Calculated properties

Formula; Space group; System; Method; Remark; log₁₀ cv for 50% I trapping at 100 °C (cv in vacancies per host atom); log₁₀ cv for 50% I trapping at 400 °C (cv in vacancies per host atom); log₁₀ cv for 50% I trapping at 800 °C (cv in vacancies per host atom)
TiAlN2; I41/amd; iodine trapped by the titanium vacancy; PBEsol on rescaled r2SCAN geometries; "not checked against measurements; the small cell strains the interstitial, raising its energy; the lone vacancy reconstructs, with one Al atom moved from its own site to a site of Ti"; -63.5; -35.1; -22.0
RhAl; Pm-3m; iodine trapped by the aluminum vacancy; RPBE on rescaled r2SCAN geometries; "not checked against measurements; the small cell strains the interstitial, raising its energy"; -91.2; -50.5; -31.6
Ni2Al3; P-3m1; iodine trapped by the aluminum vacancy, minimum-energy site among the crystallographically distinct Al positions; RPBE on rescaled r2SCAN geometries; "not checked against measurements; the lowest interstitial has a host atom off its site, which may take a high barrier to reach; in the undisturbed crystal it would dissolve less, bind to vacancies much more strongly and perhaps move faster; includes the vacancy's move to another kind of site"; -49.5; -27.3; -16.9